Simulation summary

Compound	Case	Theory	Remark	Result
polar orthorhombic (Pca21) ZrO2 with Ga on 6.25% of the cation sites and compensating vacancies on 1.56% of the O sites	(001) film at -1% biaxial strain, one quasi-random Zr30Ga2O63 cell	DFT (PBEsol)	not checked against measurements	mean strain-clamped static permittivity, electronic plus ionic 28.7; static dielectric constant perpendicular to the film plane at constant strain 36.2; mean high-frequency relative permittivity 5.45; static dielectric tensor component ε_11 at fixed strain, with 1 along the long axis a 22.1; ε_22^S (static) 27.8; ε_cc(0) at fixed strain, c being the polar axis 36.2
monoclinic (P21/c) ZrO2 with Sn on 3.12% of the cation sites	stress-free, one quasi-random Zr31SnO64 cell	r2SCAN+rVV10	-	mean strain-clamped static permittivity, electronic plus ionic 19.7; minimum principal static dielectric constant (clamped, constant strain) 16.0; intermediate principal low-frequency dielectric constant at constant strain, ionic plus electronic 20.6; largest eigenvalue of the static dielectric tensor at fixed strain 22.3
tetragonal (P42/nmc) Hf0.5Zr0.5O2 with Eu on 6.25% of the cation sites and compensating vacancies on 1.56% of the O sites	stress-free, one quasi-random Hf15Zr15Eu2O63 cell	DFT-LDA	the same calculation in r2SCAN+rVV10 missed its lab check	mean strain-clamped static permittivity, electronic plus ionic 59.0; minimum principal static dielectric constant (clamped, constant strain) 26.2; intermediate principal low-frequency dielectric constant at constant strain, ionic plus electronic 56.3; largest eigenvalue of the static dielectric tensor at fixed strain 94.5
polar orthorhombic (Pca21) HfO2 with Al on 6.25% of the cation sites and compensating vacancies on 1.56% of the O sites	(111) film at -1% biaxial strain, one quasi-random Hf30Al2O63 cell	DFT (PBEsol)	not checked against measurements	mean strain-clamped static permittivity, electronic plus ionic 24.2; static dielectric constant perpendicular to the film plane at constant strain 25.6; mean high-frequency relative permittivity 5.03; static dielectric tensor component ε_11 at fixed strain, with 1 along the long axis a 19.8; ε_22^S (static) 24.3; ε_cc(0) at fixed strain, c being the polar axis 28.5
polar orthorhombic (Pca21) ZrO2 with Cd on 6.25% of the cation sites and compensating vacancies on 3.12% of the O sites	stress-free, one quasi-random Zr30Cd2O62 cell	r2SCAN+rVV10	-	mean strain-clamped static permittivity, electronic plus ionic 24.5; static dielectric tensor component ε_11 at fixed strain, with 1 along the long axis a 21.3; ε_22^S (static) 25.3; ε_cc(0) at fixed strain, c being the polar axis 27.0
perovskite CaHfO3	(111) film at -2% biaxial strain, space group P21/c, pseudocubic axes a ≤ b ≤ c, single domain at 0 K and fixed strain	DFT (PBEsol)	not checked against measurements	average static permittivity ⟨ε_s⟩ 27.7; out-of-plane static dielectric constant 31.4; ε_a(0) 34.5; total (electronic + ionic) dielectric constant along b 24.3; c-axis static dielectric constant 24.3
cation-codoped polar orthorhombic HfO2 containing Al (6.25% of cation sites) and Ta (6.25% of cation sites)	stress-free, one quasi-random Hf28Al2Ta2O64 cell	DFT-LDA	-	mean strain-clamped static permittivity, electronic plus ionic 21.7; static dielectric tensor component ε_11 at fixed strain, with 1 along the long axis a 18.9; ε_22^S (static) 23.9; ε_cc(0) at fixed strain, c being the polar axis 22.3
polar orthorhombic (Pca21) ZrO2 with Y on 6.25% of the cation sites and compensating vacancies on 1.56% of the O sites	(001) film at +1% biaxial strain, one quasi-random Zr30Y2O63 cell	r2SCAN meta-GGA	not checked against measurements	mean strain-clamped static permittivity, electronic plus ionic 27.2; static dielectric constant perpendicular to the film plane at constant strain 29.8; mean high-frequency relative permittivity 4.94; static dielectric tensor component ε_11 at fixed strain, with 1 along the long axis a 22.2; ε_22^S (static) 29.5; ε_cc(0) at fixed strain, c being the polar axis 29.8
monoclinic P21/c Hf0.75Zr0.25O2 with 6.25% cation-site Sc doping and 1.56% of O sites vacant for charge compensation	stress-free, one quasi-random Hf23Zr7Sc2O63 cell	r2SCAN meta-GGA	-	mean strain-clamped static permittivity, electronic plus ionic 17.9; minimum principal static dielectric constant (clamped, constant strain) 15.1; intermediate principal low-frequency dielectric constant at constant strain, ionic plus electronic 18.6; largest eigenvalue of the static dielectric tensor at fixed strain 20.1
monoclinic HfO2, space group P21/c, with Ca on 3.12% and Nb on 6.25% of cation sites	stress-free, one quasi-random Hf29Nb2CaO64 cell	DFT (PBEsol)	-	mean strain-clamped static permittivity, electronic plus ionic 19.2; minimum principal static dielectric constant (clamped, constant strain) 15.5; intermediate principal low-frequency dielectric constant at constant strain, ionic plus electronic 20.0; largest eigenvalue of the static dielectric tensor at fixed strain 22.2
tetragonal (P42/nmc) HfO2 with Al on 6.25% of the cation sites, Ti on 3.12% of the cation sites and compensating vacancies on 1.56% of the O sites	stress-free, one quasi-random Hf29Al2TiO63 cell	HSE06 hybrid DFT	the same calculation in r2SCAN+rVV10 missed its lab check; the tetragonal cell is distorted, and is tetragonal only on average	mean strain-clamped static permittivity, electronic plus ionic 28.0; minimum principal static dielectric constant (clamped, constant strain) 19.0; intermediate principal low-frequency dielectric constant at constant strain, ionic plus electronic 30.8; largest eigenvalue of the static dielectric tensor at fixed strain 34.1
anatase cell of 8 TiO2 units in which yttrium replaces 1 of the titanium atoms and fluorine replaces 1 of the oxygen atoms	lowest arrangement found, stress-free, space group Cm, the ideal anatase cell's axes a ≤ b, single domain at 0 K and fixed strain	r2SCAN+rVV10 with PBEsol's Born charges and ε∞	this method missed its lab check; a very soft mode makes the permittivity uncertain along one axis; functionals disagree over twofold along one direction; functionals give different space groups; the cell is polar, so this may be a frozen ferroelectric's response	average static permittivity ⟨ε_s⟩ 110; ε_a(0) 41.6; total (electronic + ionic) dielectric constant along b 265; c-axis static dielectric constant 23.5
monoclinic HfO2, space group P21/c, with Al on 6.25% and Ta on 6.25% of cation sites	clamped to the polar phase's (001) plane at 0% biaxial strain, in its own lowest orientation, one quasi-random Hf28Al2Ta2O64 cell	r2SCAN+rVV10	not checked against measurements	mean strain-clamped static permittivity, electronic plus ionic 18.2; static ε_zz at fixed strain, z along the film normal, the long axis along z and the twofold axis normal to z 15.3; mean high-frequency relative permittivity 4.62; minimum principal static dielectric constant (clamped, constant strain) 15.0; intermediate principal low-frequency dielectric constant at constant strain, ionic plus electronic 19.7; largest eigenvalue of the static dielectric tensor at fixed strain 20.0
perovskite-type SrTiO3 in which barium replaces 4 of the strontium atoms in 8 formula units	one quasi-random cell, (001) film at -3% biaxial strain, space group P42mc, pseudocubic axes a ≤ b, single domain at 0 K and fixed strain	r2SCAN+rVV10 with PBEsol's Born charges and ε∞	this method missed its lab check; for one orientation of the dopants; the cell is polar, so this may be a frozen ferroelectric's response; omits the quantum motion that keeps real SrTiO3 non-polar	average static permittivity ⟨ε_s⟩ 48.1; out-of-plane static dielectric constant 22.5; ε_a(0) 60.9; total (electronic + ionic) dielectric constant along b 60.9; c-axis static dielectric constant 22.5
P42/nmc tetragonal HfO2 containing 6.25% gadolinium and 6.25% tantalum on the metal sites	stress-free, one quasi-random Hf28Gd2Ta2O64 cell	r2SCAN+rVV10	this method missed its lab check; the tetragonal cell is distorted, and is tetragonal only on average; functionals disagree widely	mean strain-clamped static permittivity, electronic plus ionic 42.7; minimum principal static dielectric constant (clamped, constant strain) 20.2; intermediate principal low-frequency dielectric constant at constant strain, ionic plus electronic 49.1; largest eigenvalue of the static dielectric tensor at fixed strain 59.0
ZrO2:Ge (6.25 cat%) in the monoclinic P21/c phase	clamped to the polar phase's (111) plane at 0% biaxial strain, in its own lowest orientation, one quasi-random Zr30Ge2O64 cell	DFT (PBEsol)	not checked against measurements; the monoclinic phase is strongly distorted	mean strain-clamped static permittivity, electronic plus ionic 27.9; static permittivity normal to the film at fixed strain, with its long axis at about 55° to the film's normal, its twofold axis at about 55° to the film's normal and the normal within its acute angle 24.7; mean high-frequency relative permittivity 5.28; minimum principal static dielectric constant (clamped, constant strain) 18.6; intermediate principal low-frequency dielectric constant at constant strain, ionic plus electronic 26.4; largest eigenvalue of the static dielectric tensor at fixed strain 38.7